At the r2SCAN+U level, CuCoO3 in R-3 (at 600 K) shows a third-order anharmonic force in classically sampled thermal configurations as a percent of the harmonic force of 18, a % of heat-carrying phonon scattering from 4ph processes of 5 and a percentage contribution of tunneling to thermal conductivity of 2.
According to r2SCAN+U, C2 Ca1 O6 V1 in R3̄ (at 300 K) has a third-order anharmonic force in classically sampled thermal configurations as a percent of the harmonic force of 13, a % of heat-carrying phonon scattering from 4ph processes of 14 and a percentage contribution of tunneling to thermal conductivity of 5.